Simulation summary

Compound	Case	Functional	Remark	Result
regular near-interface Si-Si bond in SiO₂/Si(001) after Cl addition (model 2)	1.9 Å into the Si from interface 1	DFT-r2SCAN	one site in one model; a metastable level in HSE06; the defect moves or rebonds away from this site; includes a wider rearrangement of the stack; a lower state of another sort isn't counted; the same calculation in HSE06 missed its lab check	Fermi energy relative to the Si VBM at which charge states +1 and 0 are equally stable 0.56 eV
a Si dangling bond (backed by three Si) near the interface of HfO2/SiO2 on Si(001) (model 2)	0.8 Å into the Si from interface 1, the upper (001) face of Si against SiO2	DFT-r2SCAN	one site in one model; the same calculation in HSE06 failed its lab check	Fermi energy relative to the Si VBM at which charge states 0 and -1 are equally stable 0.55 eV
N-vacancy defect near the interface between Si₃N₄ and Si(001)	0.2 Å into the amorphous Si3N4 from interface 2, at a site bonded to 3 Si	TASK	one site in one model; one charge is only metastable; a nearby site is lower; a lower state of another sort isn't counted; the same calculation in HSE06 missed its lab check	Fermi energy relative to the Si VBM at which charge states +3 and +1 are equally stable -0.38 eV; Fermi energy relative to the Si VBM at which charge states +2 and +1 are equally stable -0.55 eV
O-vacancy defect near the interface between HfO₂ and Si(001)	5.2 Å into the amorphous HfO2 from interface 2, the lower (001) face of Si against HfO2, at a site bonded to 3 Hf	DFT-HSE06	one site in one model; one charge is only metastable; the glass itself may hold the carrier; the defect moves or rebonds away from this site; a nearby site is lower; a lower structure may be missing; this method missed its lab check	Fermi energy relative to the Si VBM at which charge states +2 and 0 are equally stable 1.80 eV; thermodynamic transition level (+2/0), energy below the conduction band minimum of Si -0.67 eV; thermodynamic charge-state transition energy (+2/0) measured from the valence band top of amorphous HfO₂ 4.49 eV; EC − Et (+2/0, a-HfO₂) 1.07 eV
Si dangling bond (three Si back bonds) near the interface of Hf₀.₅Zr₀.₅O₂/SiO₂/Si(001)	0.6 Å into the Si from interface 1, the upper (001) face of Si against SiO2	TASK	one site in one model; one charge is only metastable; the same calculation in HSE06 failed its lab check	Fermi energy relative to the Si VBM at which charge states +1 and 0 are equally stable -0.33 eV
an N vacancy near the interface of Si4O5N2 on Si(001)	1.9 Å into the amorphous Si4O5N2 from interface 2, at a site bonded to 3 Si	DFT-r2SCAN	one site in one model; one charge is only metastable; a lower state of another sort isn't counted; the same calculation in HSE06 missed its lab check	Fermi energy relative to the Si VBM at which charge states 0 and -1 are equally stable 1.15 eV